Relaxed structures from a DFT study of Al substituting for Sc at the coincidence interface of Al3Sc(111) with N-terminated wurtzite AlN(000-1)

They can include metastable forms and reference structures, such as a clean host or a free molecule. Learned potentials proposed many of the starting structures, and made any amorphous part.

A periodic cell (Al134N52Sc26), relaxed in r2SCAN with the first 42 atoms held:
212
Lattice="11.5584 0 0 -5.7792 10.0099 0 0.4357 -1.8215 26.6868" pbc="T T T"
Al 9.463 2.091 21.524
N 1.896 -0.734 21.646
N 5.02 0.044 21.645
N 8.093 0.797 21.587
N -0.288 1.554 21.588
N 5.932 3.157 21.632
N -2.54 3.924 21.591
N 0.586 4.606 21.641
N 3.678 5.422 21.628
N -1.651 6.96 21.646
N 4.521 8.515 21.634
N 2.839 2.342 21.706
N 6.767 6.238 21.708
N 1.432 7.695 21.701
Al 0.093 -0.245 22.242
Al 3.24 0.523 22.241
Al 6.345 1.363 22.238
Al 4.173 3.673 22.249
Al -1.172 5.153 22.244
Al 1.919 5.875 22.246
Al 4.947 6.727 22.242
Al -3.413 7.491 22.241
Al -0.34 8.261 22.237
Al 8.54 -0.987 22.253
Al 1.031 2.829 22.266
Al 7.252 4.425 22.26
Al 2.216 -0.417 24.783
Al 5.123 -0.433 24.786
Al 5.075 4.538 24.823
Al 2.209 4.629 24.821
Al -2.12 7.066 24.789
Al 3.72 7.064 24.816
Al 8.05 -0.421 24.884
Al 10.939 -0.405 24.853
Al 6.552 2.018 24.858
Al 0.74 2.106 24.886
Sc 3.612 2.074 24.883
Al 7.989 4.525 24.888
Al -0.712 4.599 24.859
Sc 6.587 7.032 24.88
Sc 0.801 7.121 24.885
Sc 9.444 2.069 24.973
Al 3.245 2.215 0.537
Al 1.783 4.747 0.54
Al 4.682 4.708 0.521
Al 0.337 7.234 0.521
Al 6.115 7.205 0.538
Al -3.979 9.737 0.534
Al -1.107 9.728 0.536
Al 1.822 9.726 0.539
Al 4.698 9.734 0.523
Sc 0.376 2.245 0.576
Sc 6.137 2.188 0.574
Al 9.04 2.211 0.575
Al -1.099 4.745 0.576
Al 7.555 4.709 0.575
Sc -2.573 7.235 0.58
Sc 3.24 7.225 0.574
Sc 3.247 0.549 2.914
Al 6.142 0.544 2.918
Sc 9.034 0.541 2.924
Al 0.361 0.553 2.918
Al 4.692 3.045 2.921
Al 7.583 3.044 2.941
Al -1.083 3.056 2.939
Al 1.808 3.06 2.917
Sc 6.127 5.549 2.917
Al -2.538 5.557 2.942
Sc 0.359 5.568 2.917
Al 3.245 5.556 2.924
Al -3.982 8.054 2.917
Al -1.095 8.059 2.919
Al 1.808 8.059 2.92
Al 4.689 8.052 2.918
Al 1.807 1.379 5.277
Al 4.707 1.375 5.284
Al 7.601 1.366 5.307
Al 10.474 1.371 5.306
Al 0.366 3.901 5.289
Sc 3.254 3.885 5.288
Al 6.149 3.889 5.299
Sc 9.036 3.882 5.322
Al -1.078 6.39 5.299
Al 1.807 6.393 5.297
Al 4.7 6.385 5.295
Al 7.577 6.381 5.298
Al -2.526 8.876 5.285
Sc 0.371 8.887 5.267
Al 3.256 8.886 5.306
Sc 6.14 8.88 5.26
Al 1.837 -0.257 7.632
Sc 6.173 2.195 7.633
Sc 0.393 2.276 7.619
Al 4.68 -0.286 7.659
Al 7.627 -0.286 7.749
Al 10.47 -0.257 7.676
Al 3.292 2.155 7.669
Al -1.076 4.713 7.697
Al 1.845 4.703 7.691
Al 4.733 4.694 7.674
Al 7.599 4.682 7.718
Sc -2.569 7.185 7.672
Al 0.352 7.228 7.662
Sc 3.257 7.189 7.663
Al 6.137 7.254 7.677
Al 9.049 2.154 7.758
Al 0.526 0.673 9.853
Al 4.759 2.866 9.932
Al -1.249 8.137 9.9
Al 6.12 0.371 10.045
Al 2.058 2.982 10.031
Al 3.328 5.525 10.04
Al 1.769 8.044 10.038
Al 4.679 8.147 9.986
Al -4.057 8.303 10.033
Al 7.647 2.892 10.141
Al -1.073 3.008 10.073
Al -2.523 5.508 10.122
Sc 0.401 5.469 10.097
Sc 6.196 5.614 10.096
Al 9.162 0.518 10.393
Sc 3.252 0.559 11.967
Sc -0.031 -0.433 12.277
Al 0.74 2.721 12.333
Sc 3.831 3.86 12.293
Al -3.22 7.315 12.321
Sc -0.047 8.35 12.303
Al 6.218 1.624 12.374
Al 7.404 4.373 12.417
Al -1.254 5.01 12.437
Al 1.929 6.213 12.424
Al 4.76 6.678 12.411
Al 9.368 2.255 12.47
Al 2.934 8.839 12.476
N 3.219 0.55 14.153
N 6.342 1.354 14.308
N 0.97 2.863 14.284
N 7.228 4.412 14.348
N -3.438 7.455 14.254
N 8.548 -0.97 14.411
N 0.11 -0.233 14.366
N 9.429 2.082 14.386
N 4.083 3.65 14.361
N -1.209 5.167 14.363
N 1.886 5.945 14.37
N 4.999 6.71 14.36
N -0.323 8.27 14.369
Al 1.914 -0.738 14.79
Al 4.982 0.066 14.807
Al 2.761 2.324 14.799
Al 5.869 3.15 14.849
Al 6.774 6.207 14.838
Al -1.651 6.975 14.84
Al 8.1 0.816 14.889
Al -0.345 1.563 14.865
Al -2.556 3.89 14.883
Al 0.568 4.657 14.855
Al 3.658 5.444 14.896
Al 1.443 7.74 14.895
Al 4.553 8.5 14.889
N 1.917 -0.739 16.714
N 4.99 0.059 16.726
N 2.775 2.327 16.715
N 6.786 6.214 16.746
N -1.669 6.972 16.749
N 8.109 0.82 16.814
N -0.336 1.58 16.793
N 5.89 3.133 16.755
N -2.552 3.885 16.808
N 0.569 4.647 16.762
N 3.668 5.433 16.791
N 1.439 7.732 16.785
N 4.556 8.5 16.785
Al 8.553 -1.005 17.297
Al 0.132 -0.24 17.262
Al 3.222 0.551 17.289
Al 6.311 1.339 17.285
Al 9.45 2.094 17.338
Al 1.024 2.859 17.287
Al 4.104 3.623 17.277
Al 7.213 4.424 17.288
Al -1.201 5.184 17.283
Al 1.888 5.94 17.312
Al 5.011 6.709 17.308
Al -3.437 7.481 17.293
Al -0.339 8.265 17.278
N 8.541 -1.02 19.197
N 0.135 -0.25 19.17
N 3.224 0.551 19.197
N 6.307 1.333 19.182
N 1.053 2.855 19.187
N 4.119 3.625 19.189
N 7.212 4.441 19.19
N -1.19 5.194 19.183
N 1.891 5.932 19.211
N 5.007 6.713 19.209
N -3.437 7.479 19.202
N -0.33 8.262 19.194
N 9.458 2.092 19.333
Al 1.904 -0.742 19.745
Al 4.996 0.039 19.743
Al 8.038 0.741 19.681
Al -0.218 1.539 19.681
Al 5.897 3.14 19.739
Al -2.569 3.996 19.683
Al 0.578 4.64 19.747
Al 3.674 5.422 19.734
Al -1.653 6.98 19.741
Al 4.549 8.503 19.738
Al 2.821 2.346 19.774
Al 6.77 6.228 19.775
Al 1.432 7.709 19.766

A periodic cell (Al134N52Sc26), relaxed in r2SCAN with the first 42 atoms held:
212
Lattice="11.5584 0 0 -5.7792 10.0099 0 0.4357 -1.8215 26.6868" pbc="T T T"
Al 9.463 2.091 21.524
N 1.896 -0.734 21.646
N 5.02 0.044 21.645
N 8.093 0.797 21.587
N -0.288 1.554 21.588
N 5.932 3.157 21.632
N -2.54 3.924 21.591
N 0.586 4.606 21.641
N 3.678 5.422 21.628
N -1.651 6.96 21.646
N 4.521 8.515 21.634
N 2.839 2.342 21.706
N 6.767 6.238 21.708
N 1.432 7.695 21.701
Al 0.093 -0.245 22.242
Al 3.24 0.523 22.241
Al 6.345 1.363 22.238
Al 4.173 3.673 22.249
Al -1.172 5.153 22.244
Al 1.919 5.875 22.246
Al 4.947 6.727 22.242
Al -3.413 7.491 22.241
Al -0.34 8.261 22.237
Al 8.54 -0.987 22.253
Al 1.031 2.829 22.266
Al 7.252 4.425 22.26
Al 2.216 -0.417 24.783
Al 5.123 -0.433 24.786
Al 5.075 4.538 24.823
Al 2.209 4.629 24.821
Al -2.12 7.066 24.789
Al 3.72 7.064 24.816
Al 8.05 -0.421 24.884
Al 10.939 -0.405 24.853
Al 6.552 2.018 24.858
Al 0.74 2.106 24.886
Sc 3.612 2.074 24.883
Al 7.989 4.525 24.888
Al -0.712 4.599 24.859
Sc 6.587 7.032 24.88
Sc 0.801 7.121 24.885
Sc 9.444 2.069 24.973
Al 3.227 2.211 0.535
Al 1.765 4.744 0.539
Al 4.666 4.708 0.524
Al 0.32 7.233 0.522
Al 6.098 7.203 0.54
Al -3.997 9.736 0.536
Al -1.122 9.725 0.536
Al 1.804 9.724 0.538
Al 4.682 9.732 0.519
Sc 0.358 2.243 0.578
Sc 6.12 2.184 0.574
Al 9.023 2.209 0.573
Al -1.116 4.743 0.577
Al 7.538 4.707 0.576
Sc -2.589 7.234 0.579
Sc 3.222 7.226 0.574
Sc 3.214 0.545 2.914
Al 6.109 0.536 2.918
Sc 9.006 0.536 2.917
Al 0.331 0.55 2.919
Al 4.662 3.041 2.917
Al 7.551 3.042 2.939
Al -1.113 3.051 2.941
Al 1.77 3.054 2.915
Sc 6.095 5.548 2.924
Al -2.572 5.552 2.943
Sc 0.326 5.561 2.918
Al 3.213 5.556 2.92
Al 4.66 8.046 2.92
Al -4.016 8.05 2.919
Al -1.124 8.056 2.923
Al 1.773 8.054 2.924
Al 1.752 1.38 5.285
Al 4.654 1.376 5.275
Al 7.557 1.363 5.286
Al 10.437 1.369 5.301
Al 0.321 3.887 5.297
Sc 3.204 3.881 5.258
Al 6.093 3.885 5.303
Sc 8.985 3.875 5.324
Al -1.123 6.372 5.301
Al 1.761 6.377 5.298
Al 4.649 6.378 5.308
Al 7.524 6.375 5.312
Al -2.579 8.877 5.286
Sc 0.322 8.879 5.29
Al 3.216 8.878 5.297
Sc 6.094 8.875 5.269
Sc 6.136 2.15 7.612
Al 3.22 2.168 7.628
Sc -2.601 7.194 7.641
Al 1.776 -0.281 7.665
Al 4.582 -0.299 7.67
Al 7.513 -0.321 7.691
Al 10.447 -0.289 7.665
Al 8.982 2.204 7.697
Sc 0.311 2.26 7.672
Al -1.161 4.716 7.721
Al 1.799 4.696 7.677
Al 4.684 4.7 7.673
Al 0.284 7.192 7.673
Sc 3.182 7.221 7.666
Al 7.48 4.723 7.765
Al 6.081 7.174 7.756
Al 4.679 2.834 9.843
Al 0.468 0.635 9.898
Al -1.31 8.083 9.938
Al 5.917 0.359 10.029
Al 2.021 2.985 10.039
Al 3.301 5.512 9.985
Al 1.704 7.993 10.037
Al 4.667 8.089 10.044
Al -4.158 8.151 10.049
Sc 8.894 0.545 10.1
Al 7.502 3.044 10.062
Al -1.164 3.057 10.124
Sc 0.349 5.466 10.094
Al -2.731 5.562 10.153
Al 6.014 5.432 10.398
Sc 3.237 0.546 11.966
Sc 0.06 -0.495 12.317
Al 6.387 1.608 12.335
Al 0.761 2.731 12.34
Sc 4.011 3.866 12.265
Sc 0.023 8.399 12.291
Al 9.365 2.183 12.448
Al -1.311 5.014 12.418
Al 1.986 6.179 12.41
Al -3.085 7.446 12.352
Al 2.998 8.871 12.436
Al 7.436 4.367 12.462
Al 4.764 6.679 12.459
N 3.249 0.561 14.153
N 6.382 1.345 14.29
N 0.99 2.867 14.279
N 4.116 3.647 14.346
N -1.195 5.168 14.349
N -3.397 7.471 14.276
N 8.582 -0.977 14.392
N 0.14 -0.231 14.394
N 9.459 2.079 14.378
N 7.252 4.426 14.374
N 1.909 5.944 14.358
N 5.033 6.716 14.385
N -0.287 8.273 14.358
Al 1.95 -0.726 14.807
Al 5.013 0.07 14.803
Al 2.787 2.336 14.787
Al 5.899 3.142 14.84
Al 0.585 4.662 14.843
Al -1.614 6.978 14.846
Al 8.133 0.807 14.884
Al -0.321 1.566 14.868
Al -2.528 3.885 14.883
Al 3.682 5.437 14.888
Al 6.812 6.221 14.855
Al 1.478 7.74 14.888
Al 4.577 8.504 14.902
N 1.94 -0.733 16.726
N 5.011 0.061 16.722
N 2.793 2.332 16.708
N 5.908 3.129 16.749
N 8.13 0.817 16.81
N -0.319 1.585 16.796
N -2.531 3.883 16.808
N 0.585 4.651 16.753
N 3.685 5.431 16.785
N 6.809 6.221 16.757
N -1.643 6.973 16.753
N 1.461 7.733 16.78
N 4.571 8.504 16.793
Al 8.57 -1.004 17.303
Al 0.15 -0.236 17.264
Al 3.243 0.558 17.289
Al 6.331 1.338 17.283
Al 9.467 2.093 17.341
Al 1.042 2.864 17.284
Al 4.122 3.623 17.275
Al 7.23 4.424 17.282
Al -1.183 5.184 17.285
Al 1.905 5.94 17.308
Al 5.027 6.709 17.307
Al -3.414 7.486 17.298
Al -0.317 8.267 17.278
N 8.55 -1.02 19.2
N 0.145 -0.248 19.172
N 3.237 0.554 19.197
N 6.318 1.333 19.181
N 1.063 2.857 19.186
N 4.13 3.626 19.187
N 7.222 4.441 19.187
N -1.18 5.194 19.184
N 1.9 5.932 19.208
N 5.015 6.713 19.209
N -3.424 7.481 19.205
N -0.318 8.264 19.194
N 9.466 2.092 19.334
Al 1.914 -0.74 19.744
Al 5.006 0.041 19.744
Al 8.046 0.74 19.682
Al -0.21 1.54 19.681
Al 5.907 3.14 19.738
Al -2.561 3.996 19.683
Al 0.587 4.641 19.748
Al 3.682 5.422 19.733
Al -1.642 6.981 19.742
Al 4.558 8.504 19.737
Al 2.83 2.348 19.774
Al 6.779 6.228 19.773
Al 1.441 7.709 19.767

A periodic cell (Al133N52Sc27), relaxed in r2SCAN with the first 42 atoms held:
212
Lattice="11.5584 0 0 -5.7792 10.0099 0 0.4357 -1.8215 26.6868" pbc="T T T"
Al 9.463 2.091 21.524
N 1.896 -0.734 21.646
N 5.02 0.044 21.645
N 8.093 0.797 21.587
N -0.288 1.554 21.588
N 5.932 3.157 21.632
N -2.54 3.924 21.591
N 0.586 4.606 21.641
N 3.678 5.422 21.628
N -1.651 6.96 21.646
N 4.521 8.515 21.634
N 2.839 2.342 21.706
N 6.767 6.238 21.708
N 1.432 7.695 21.701
Al 0.093 -0.245 22.242
Al 3.24 0.523 22.241
Al 6.345 1.363 22.238
Al 4.173 3.673 22.249
Al -1.172 5.153 22.244
Al 1.919 5.875 22.246
Al 4.947 6.727 22.242
Al -3.413 7.491 22.241
Al -0.34 8.261 22.237
Al 8.54 -0.987 22.253
Al 1.031 2.829 22.266
Al 7.252 4.425 22.26
Al 2.216 -0.417 24.783
Al 5.123 -0.433 24.786
Al 5.075 4.538 24.823
Al 2.209 4.629 24.821
Al -2.12 7.066 24.789
Al 3.72 7.064 24.816
Al 8.05 -0.421 24.884
Al 10.939 -0.405 24.853
Al 6.552 2.018 24.858
Al 0.74 2.106 24.886
Sc 3.612 2.074 24.883
Al 7.989 4.525 24.888
Al -0.712 4.599 24.859
Sc 6.587 7.032 24.88
Sc 0.801 7.121 24.885
Sc 9.444 2.069 24.973
Al 3.235 2.217 0.537
Al 1.772 4.75 0.54
Al 4.674 4.712 0.522
Al 0.328 7.237 0.523
Al 6.106 7.208 0.539
Al -3.988 9.741 0.536
Al -1.115 9.732 0.536
Al 1.812 9.73 0.539
Al 4.69 9.738 0.521
Sc 0.366 2.249 0.579
Sc 6.129 2.191 0.577
Al 9.031 2.215 0.576
Al -1.109 4.748 0.578
Al 7.547 4.712 0.576
Sc -2.582 7.239 0.581
Sc 3.231 7.23 0.578
Al 6.124 0.549 2.919
Sc 9.018 0.547 2.918
Al 0.346 0.559 2.923
Sc 3.23 0.556 2.914
Al -1.1 3.063 2.945
Al 1.788 3.065 2.918
Al 4.676 3.051 2.922
Al 7.567 3.052 2.944
Al -2.556 5.561 2.946
Sc 0.342 5.572 2.918
Al 3.226 5.564 2.925
Sc 6.108 5.557 2.918
Al -4.002 8.062 2.92
Al -1.11 8.066 2.924
Al 1.79 8.064 2.925
Al 4.673 8.058 2.924
Al 1.779 1.393 5.285
Al 4.68 1.39 5.285
Al 7.575 1.376 5.296
Al 10.451 1.382 5.303
Al 0.345 3.908 5.298
Sc 3.227 3.895 5.274
Al 6.115 3.898 5.3
Sc 9.009 3.892 5.336
Al -1.098 6.396 5.301
Al 1.785 6.398 5.303
Al 4.67 6.395 5.301
Al 7.548 6.391 5.299
Al -2.551 8.891 5.285
Sc 0.344 8.897 5.276
Al 3.231 8.894 5.301
Sc 6.116 8.892 5.277
Al 4.621 -0.283 7.648
Al 3.256 2.178 7.647
Al 7.53 -0.307 7.684
Al 10.458 -0.254 7.662
Al 1.809 -0.233 7.652
Sc 6.167 2.194 7.653
Al 9.013 2.216 7.708
Sc 0.338 2.278 7.657
Al -1.104 4.732 7.71
Al 1.822 4.708 7.684
Al 4.695 4.708 7.658
Al 7.556 4.721 7.71
Sc -2.599 7.198 7.66
Al 0.314 7.218 7.66
Sc 3.229 7.226 7.697
Al 6.113 7.267 7.685
Al 0.464 0.671 9.907
Al 4.71 2.884 9.898
Al -1.279 8.116 9.909
Al 5.927 0.378 10.02
Al 2.032 2.98 10.02
Al 3.309 5.516 10.044
Al 1.708 8.011 10.04
Al 4.67 8.153 10.047
Al -4.059 8.315 10.019
Sc 8.903 0.549 10.095
Al -1.111 3.052 10.128
Al 7.561 3.055 10.119
Sc 0.39 5.473 10.094
Al -2.547 5.554 10.132
Sc 6.168 5.644 10.094
Sc 3.233 0.554 11.964
Sc 0.076 -0.555 12.306
Al 6.365 1.576 12.339
Al 0.779 2.715 12.337
Sc 3.85 3.836 12.294
Al -3.209 7.342 12.32
Sc -0.003 8.389 12.293
Al 9.336 2.221 12.44
Al 7.42 4.425 12.431
Al -1.271 4.977 12.432
Al 1.943 6.199 12.428
Al 4.763 6.626 12.428
Al 2.981 8.859 12.44
N 3.236 0.547 14.154
N 6.369 1.341 14.289
N 0.979 2.854 14.284
N -3.422 7.453 14.26
N 8.571 -0.981 14.395
N 0.127 -0.242 14.38
N 9.448 2.074 14.367
N 4.099 3.637 14.358
N 7.235 4.415 14.355
N -1.198 5.161 14.356
N 1.896 5.937 14.374
N 5.011 6.703 14.373
N -0.306 8.265 14.355
Al 1.937 -0.741 14.802
Al 5.001 0.063 14.802
Al 2.773 2.318 14.798
Al 5.886 3.137 14.84
Al 6.788 6.206 14.847
Al -1.634 6.97 14.838
Al 8.124 0.803 14.88
Al -0.335 1.554 14.864
Al -2.544 3.88 14.87
Al 0.577 4.652 14.853
Al 3.669 5.433 14.893
Al 1.463 7.736 14.886
Al 4.562 8.491 14.894
N 1.93 -0.742 16.721
N 5.003 0.055 16.721
N 2.783 2.323 16.714
N 5.901 3.124 16.748
N -1.656 6.968 16.746
N 8.122 0.814 16.807
N -0.329 1.576 16.793
N -2.542 3.879 16.8
N 0.577 4.642 16.759
N 3.677 5.425 16.79
N 6.797 6.212 16.752
N 1.45 7.73 16.779
N 4.564 8.496 16.788
Al 8.562 -1.009 17.298
Al 0.141 -0.243 17.262
Al 3.235 0.549 17.29
Al 6.324 1.333 17.282
Al 9.458 2.09 17.337
Al 1.032 2.856 17.286
Al 4.114 3.617 17.275
Al 7.222 4.418 17.282
Al -1.194 5.179 17.28
Al 1.896 5.936 17.307
Al 5.018 6.704 17.308
Al -3.425 7.477 17.296
Al -0.327 8.261 17.276
N 8.546 -1.022 19.198
N 0.14 -0.252 19.171
N 3.232 0.549 19.197
N 6.314 1.33 19.18
N 1.058 2.852 19.187
N 4.126 3.622 19.188
N 7.217 4.438 19.187
N -1.186 5.191 19.181
N 1.895 5.93 19.208
N 5.011 6.71 19.209
N -3.43 7.477 19.203
N -0.324 8.26 19.193
N 9.462 2.09 19.333
Al 1.91 -0.744 19.744
Al 5.002 0.037 19.743
Al 8.043 0.738 19.682
Al -0.214 1.537 19.681
Al 5.903 3.137 19.738
Al -2.565 3.994 19.683
Al 0.582 4.638 19.746
Al 3.678 5.419 19.733
Al -1.647 6.978 19.741
Al 4.553 8.501 19.737
Al 2.826 2.344 19.773
Al 6.775 6.225 19.774
Al 1.437 7.707 19.765
